Calculated properties

LAK on r²SCAN geometries gives an O atom (bonded to 2 In, 1 Ga and 1 Zn; 3.54 Å from the defect) at an O vacancy holding one H (charge +1; as H on metal; the missing O was bonded to 2 In and 1 Zn; nearest metals In at 1.9 Å, In at 2.0 Å, In at 3.2 Å, Zn at 3.4 Å and In at 3.4 Å) in amorphous InGaZnO4 of low density (5.53 g/cm³) (remark: such values missed their lab check; a learned potential made the glass; includes a lasting rearrangement of the glass) a ¹⁷O NMR quadrupolar coupling parameter C_Q of 2.00 MHz.